HSE06 predicts that Ga$_2$AlAs$_3$ (P3m1) (+0.8% equibiaxial strain in (0001)) has a computed min. direct gap of 1.435 eV.
r2SCAN predicts that high-temperature Ru$_2$Ge$_3$ (-0.75% equibiaxial strain in (001)) has a computed min. direct gap of 0.521 eV. In the lab, unstrained Ru2Ge3 (tetragonal (high-temperature), P-4c2) shows a band gap of 0.34 eV (high-temperature phase, from resistivity, resistivity vs temperature).